DFT results

At the optB88-vdW//rev-vdW-DF2 level, Al(N(CH3)2)2Cl* → Al(N(CH3)2)Cl* + N(CH3)2* on the Al/Sc-terminated Al3Sc(111) surface (remark: the same calculation in rev-vdW-DF2 missed its lab check) shows an activation barrier from the adsorbed reactant of 0.71 eV and an energy of the transition state relative to the gas-phase reactant of -1.51 eV.

According to RPBE//rev-vdW-DF2, the reaction Ir(MeCp)(chd)* → Ir(chd)* + (MeCp)* on Ir(111) (chd: 1,3-cyclohexadiene) (remark: the path may rise further; only an estimate, as no saddle converged; the reactant is unbound in this method, so this means little) has an activation barrier from the adsorbed reactant of 1.01 eV.

At the optB88-vdW//rev-vdW-DF2 level, the surface reaction CFCO_ads → CF_ads + CO_ads over Rh(211) (remark: the same calculation in rev-vdW-DF2 missed its lab check) shows an activation barrier from the adsorbed reactant of 0.70 eV.

According to optB88-vdW//rev-vdW-DF2, the transfer of one O atom from adsorbed CH2C(CH2)CH2O to the Ru(10-15) surface to leave adsorbed trimethylenemethane (TMM) (tmm: trimethylenemethane) (remark: the same calculation in rev-vdW-DF2 missed its lab check) has an activation barrier from the adsorbed reactant of 0.75 eV.

At the optB88-vdW//rev-vdW-DF2 level, the reaction SiBr3N(CH3)2* → N(CH3)2* + SiBr3* on Si-terminated TaSi2(10-12) (remark: the same calculation in rev-vdW-DF2 missed its lab check) shows an activation barrier from the adsorbed reactant of 1.06 eV and an energy of the transition state relative to the gas-phase reactant of 0.14 eV.

At the r²SCAN+rVV10//rev-vdW-DF2 level, the reaction PF2O* → PF2* + O* on Mo(110) (remark: the same calculation in rev-vdW-DF2 missed its lab check) shows an activation barrier from the adsorbed reactant of 0.61 eV.

According to optB88-vdW//rev-vdW-DF2, MoO(NH)* decomposition to Mo(NH)* + O* over Mo/N-terminated β-Mo2N(001) (remark: the same calculation in rev-vdW-DF2 missed its lab check; the saddle has no imaginary mode on a rigid slab) has an activation barrier from the adsorbed reactant of 2.06 eV.

According to optB88-vdW//rev-vdW-DF2, the surface reaction SiHF2_ads → SiHF_ads + F_ads on tetragonal MoSi2(110) terminated by both Mo and Si atoms (remark: the same calculation in rev-vdW-DF2 missed its lab check) has an activation barrier from the adsorbed reactant of 0.62 eV.

At the r²SCAN+rVV10//rev-vdW-DF2 level, CH2CHCHC(ads) → CHCHCHC(ads) + H(ads) on the W(110) surface (remark: the same calculation in rev-vdW-DF2 missed its lab check) shows an activation barrier from the adsorbed reactant of 0.26 eV.

According to RPBE//rev-vdW-DF2, CHNC(CH3)NC* → CNC(CH3)NC* + H* on Co/Si-terminated CoSi(100) has an activation barrier from the adsorbed reactant of 0.52 eV.

According to RPBE//rev-vdW-DF2, the elementary step SiIOH* + * → OH* + SiI* on Si-terminated Mo3Si(110) has an activation barrier from the adsorbed reactant of 0.42 eV.

According to RPBE//rev-vdW-DF2, the reaction SiOCH(CH2N(CH3)2)(CH3)* → dmap* + Si* on Ni(111) (dmap: 1-dimethylamino-2-propoxide) has an activation barrier from the adsorbed reactant of 1.45 eV.

According to optB88-vdW//rev-vdW-DF2, the reaction CH2CH* → CH2C* + H* on N-terminated ε-TaN(10-11) (remark: the same calculation in rev-vdW-DF2 missed its lab check) has an activation barrier from the adsorbed reactant of 0.89 eV.

According to r²SCAN+rVV10//rev-vdW-DF2, the reaction SiCl2F* → SiClF* + Cl* on Si-terminated C49-TiSi2(021) (axes a < c < b) (remark: the same calculation in rev-vdW-DF2 missed its lab check; the barrier may be too low, as DFT didn't follow the whole path) has an activation barrier from the adsorbed reactant of 0.60 eV.

At the r²SCAN+rVV10//rev-vdW-DF2 level, I elimination from cyclo[CH(SiI2)CHCHCHCH]* to give cyclo[CH(SiI)CHCHCHCH]* + I* on the Si-terminated (011) face of PtSi (b < a < c) (remark: the same calculation in rev-vdW-DF2 missed its lab check) shows an activation barrier from the adsorbed reactant of 0.47 eV.

According to rev-vdW-DF2, CH3CH2O(ads) → CH3CHO(ads) + H(ads) on the Cu(111) surface (remark: this method missed its lab check) has an activation barrier from the adsorbed reactant of 1.17 eV.

At the rev-vdW-DF2 level, hydrogen atom transfer from adsorbed AlH(N(CH3)3) to the Pt(111) surface leaving adsorbed Al(N(CH3)3) (remark: this method missed its lab check; a pose with a barely broken bond is lower; the saddle is mainly another motion than the bond's breaking) shows an activation barrier from the adsorbed reactant of 0.02 eV.

At the rev-vdW-DF2 level, the reaction Al(dmap)(CH3)2* → Al(CH3)2* + dmap* on Al-terminated θ-CuAl2(001) (dmap: 1-dimethylamino-2-propoxide) (remark: this method missed its lab check) shows an activation barrier from the adsorbed reactant of 0.92 eV and an energy of the transition state relative to the gas-phase reactant of -0.73 eV.

At the optB88-vdW//rev-vdW-DF2 level, the reaction cyclo[CH2CH2CH2CHCHCH]* → chd* + H* on Si-terminated TiSi(210) (axes b < c < a) (chd: 1,3-cyclohexadiene) (remark: the same calculation in rev-vdW-DF2 missed its lab check) shows an activation barrier from the adsorbed reactant of 0.91 eV.

At the RPBE//rev-vdW-DF2 level, scission of surface-bound CH3C into surface-bound CH3 and a carbon adatom on the Al/Co termination of CoAl(110) shows an activation barrier from the adsorbed reactant of 1.86 eV.

At the optB88-vdW//rev-vdW-DF2 level, CNH2* → CNH* + H* on the Al-terminated Al3Ti(110) surface (remark: the same calculation in rev-vdW-DF2 missed its lab check) shows an activation barrier from the adsorbed reactant of 1.23 eV.

According to RPBE//rev-vdW-DF2, SiI2CH2CHCH2* → SiICH2CHCH2* + I* on Ni/Si-terminated NiSi(111) has an activation barrier from the adsorbed reactant of 0.11 eV.

At the RPBE//rev-vdW-DF2 level, the reaction Ru(acac)2(CO)2* → Ru(acac)2(CO)* + CO* on Al-terminated RuAl(100) precovered with 1.9 acac per nm² (1.61 nm² cell, acac: acetylacetonate) (remark: the barrier may be too high, as the path starts above the reactants' lowest state; the saddle has no imaginary mode on a rigid slab; the reactant is unbound in this method, so this means little) shows an activation barrier from the adsorbed reactant of 1.22 eV.

At the r²SCAN+rVV10//rev-vdW-DF2 level, CH2CHCH* → CH2CCH* + H* on Al/Rh-terminated RhAl(110) (remark: the same calculation in rev-vdW-DF2 missed its lab check) shows an activation barrier from the adsorbed reactant of 0.85 eV.